formula	symmetry	case	method	calculated Eg (direct) [eV]
BaCdH₄F₈	F222	at the lattice parameters of SrCdH₄F₈	LAK	6.688